First-principles data

free pair of neutral beryllium and fluorine atoms, collision: head-on, energy: CM frame, electronic state: lowest found by scalar-relativistic LDA (remark: not checked against measurements) -> closest-approach distance at 1000 eV 0.1891 Å, closest-approach distance at 3000 eV 0.0983 Å